Computed values

I4/mmm La₂BiO₂ (103)/P4̄m2 HgCdTe₂ (100) [zincblende (110)] by r2SCAN+rVV10 -> shortest interfacial contact distance 2.90 Å, interface dipole -1.44 eV
Fm3̄m Pd (111)/Pnna SnWO₄ (010) by r2SCAN+rVV10 -> shortest interfacial contact distance 2.60 Å, interface dipole 0.847 eV